First-principles data

With a collision-limit estimate on ωB97M(2)//PBE0-D3(BJ), we obtain for the gas-phase reaction SbMe2(SiH3) → SbMe2 + SiH3 (remark: not checked against measurements) a log10 of an upper bound on the high-pressure rate constant in s⁻¹ (200 °C) of -9.3, a log10 of an upper bound on the high-pressure rate constant in s⁻¹ (300 °C) of -4.5 and a log10 of an upper bound on the high-pressure rate constant in s⁻¹ (400 °C) of -1.2.